Simulation summary

Ba2SrOs3Ir3B6 (space group Cmme)
functional: DFT-r2SCAN
net magnetic moment: 0.00 μB/atom

Y7Ac8ScO24 (space group P-1)
functional: DFT-HSE06
calculated band gap with spin-orbit coupling: 5.85 eV

L12-ordered CoNi3
functional: DFT-PBEsol
phonon-limited resistivity at 300 K along the best direction: 1.92 μΩ cm
mean spin polarisation of a current that phonons alone scatter: 89 %
size of the mean spin polarisation of a current that phonons alone scatter: 89 %
largest spin polarisation along any direction of a current that phonons alone scatter: 89 %

AgGa3As2Se2 (space group P-4m2), temperature: 300, grain: 50
functional: Boltzmann equation in PET-MAD, on a structure that the potential relaxed and DFT didn't
mean lattice thermal conductivity in grains of 50 nm at 300 K by the Boltzmann equation in a learned potential: 1.82 W/(m K)